DFT results

crystal; symmetry; case; method; remark; result
amorphous Ga-Zn mixed oxide with a molar Ga-to-Zn ratio of 1:2; -; "O atom (bonded to 1 Ga and 2 Zn; 3.68 Å from the defect) at an O vacancy (charge 0; the missing O was bonded to 1 Ga and 3 Zn; nearest metals Zn at 1.4 Å, Ga at 1.7 Å, Zn at 2.5 Å, Zn at 2.7 Å and Zn at 2.8 Å)"; LAK on r2SCAN geometries; "such values missed their lab check; a learned potential made the glass"; C_Q(¹⁷O) 4.39 MHz
clean (111) surface of aluminum; -; "band of the Al-N stretch of N bonded to Al and two C (mixed with the symmetric N-C stretch of CH3 bonded to N; one mode per cell) at the reacting site after the step SiMe3(NMe2) → SiMe3* + NMe2*, cell area 1.1 nm²"; rev-vdW-DF2; "not checked against measurements; the product may have lower forms"; surface-normal component of the infrared intensity per cell 1.3 km/mol
one Si atom on free-standing monolayer h-BN with a divacancy; -; -; rev-vdW-DF2 on r2SCAN+rVV10 geometries; barely checked against measurements; adsorption energy at the most favorable site (isolated-atom reference, positive if exothermic) 8.73 eV
bare TiN film surface, (100) orientation; -; reaction Zr(NEtMe)4 → Zr(NEtMe)3* + NEtMe* (dissociative adsorption), 1.16 nm² surface cell; r2SCAN+rVV10; "this method missed its lab check on barriers; a higher saddle may lie on the way; crowded by its periodic images; the saddle covers only a later part of the step"; "ΔE‡ (from the adsorbed state) 1.10 eV; ETS − E(separated reactants) -1.93 eV; ΔE‡_overall, largest rise from any state to a subsequent one 1.10 eV"
wurtzite GaN; P63mc; B on Ga's site next to Mn on Ga's site, charge +1, spin 3/2, about C1 symmetry, nucleus: Ga with 4 N at 1.93 to 2.01 Å, 3.17 Å from the atom with the most spin; HSE06 hybrid DFT; -; "⁶⁹Ga quadrupole coupling constant 22.7 MHz; asymmetry parameter of the electric-field-gradient (EFG) tensor 0.04; spin-up minus spin-down electron count in the atom's Voronoi cell 0.006 electrons; local s-channel spin population (PAW-sphere projection) 0.003 electrons; local p-channel spin population (PAW-sphere projection) 0.004 electrons; d-orbital spin population in the atom's PAW sphere -0.001 electrons"
isolated H adatom on Ir(110); -; -; transition-state theory on r2SCAN+rVV10 with PBEsol's prefactor; "this method missed its lab check on barriers; the program warned about an electronic state; the slab's magnetism may be an artefact"; "jump rate per path along the easiest diffusion direction at 25 °C 1.1e+11 s⁻¹; jump rate per path along the easiest diffusion direction at 100 °C 3.2e+11 s⁻¹"
ZnGaInO4; -; oxygen recoil atom, layered, Ga/Zn ordering, b < a < c, PKA with 2 Ga and 2 Zn nearest neighbours, 182 atoms at 0 K, fired in the [0.39 -1 -0.17] direction, 62° from the closest bond, track passing 0.5 Å from the O atom 4.2 Å ahead, one simulation of a 14.3 eV kick; r2SCAN molecular dynamics; -; final PKA distance d_final from its starting site 3.9 Å
Ge(100)-(2×1), with one H on each dimer atom; -; "etch step (*Ge)2GeI2 + I(g) → (*Ge)GeI3 + *Ge• (I• breaking the Ge-Ge back bond; once the site has reacted with 1 HI), 1.28 nm² cell"; r2SCAN+rVV10; "this method missed its lab check on barriers; a structure isn't fully relaxed; its electronic state is in doubt; semilocal DFT tends to lower or remove radicals' barriers; the saddle may be that of another motion; without the halogen atom's spin-orbit coupling"; ETS − E_separated reactants -0.62 eV
reactant complex of the gas-phase reaction CoCp2 + Si(OH)3(Si(OH)3) → Co(Si(OH)3)Cp + Si(OH)3(cyclo[CHCHCHCHCH]); -; "doublet; second reactant: a molecular model of an oxygen vacancy, which is an Si-Si bond; surface modeled: silica"; ωB97X-D3(BJ); -; "length of the Co–C bond that is cleaved in the reaction 2.08 Å; Mayer bond order of the reaction's scissile Co–C bond 2.29; length of the Si-Si bond cleaved in the reaction 2.33 Å; MBO(Si–Si), bond broken by the reaction 0.89; Co–Si distance (bond formed in the reaction) 4.48 Å; Co-Si MBO (bond formed on reaction) 0.00"
W-O bond breaking by H3PO4(aq) in WO3 modeled as a WO2(OH)-OWO2OH cluster; -; extra explicit waters: 4, etchant: 1 M, path: new group binds to the metal first; LC-ωPBE-D3(BJ)/SMD//B3LYP-D4; "this method missed its lab check; the vibrations don't confirm a saddle; includes the metal's uptake of water; the metal may hold too few waters; forms with a further bridge, which can be much lower, were left out"; ΔG_TS1 relative to the sum of the isolated reactants (W–O bond making, T = 25 °C) -20.8 kJ mol⁻¹
amorphous Ga-Zn oxide (Ga:Zn = 1:1); -; "Zn atom (neighbours O at 1.83 and 2.01 Å; H at 1.54 Å; nearest metal Ga at 3.03 Å; 1.54 Å from the defect) at an O vacancy holding one H (charge +1; as H on metal; the missing O was bonded to 1 Ga and 3 Zn; nearest metals Zn at 2.0 Å, Zn at 2.0 Å, Ga at 2.1 Å, Zn at 2.1 Å and Ga at 3.2 Å)"; HSE06 ΔSCF on r2SCAN geometries; "not checked against measurements; a learned potential made the glass; without the cell's charged background, about 0.2 eV higher per unit of positive charge"; Zn 2p core-level binding energy shift relative to the Zn average in the defect-free film 0.61 eV
3C-GaP; -; Zn on the Ga site complexed with a H interstitial defect (Zn_Ga–H_i), charge -1, spin 1/2, about Cs symmetry, nucleus: Ga with 4 P at 2.34 to 2.37 Å and 1 H at 2.54 Å, 3.85 Å from the atom with the most spin, mean of 2 alike; HSE06 hybrid DFT; this charge is never the stable one; "spin-up minus spin-down electron count in the atom's Voronoi cell 0.020 electrons; local s-channel spin population (PAW-sphere projection) 0.012 electrons; local p-channel spin population (PAW-sphere projection) 0.008 electrons; d-orbital spin population in the atom's PAW sphere 0.002 electrons"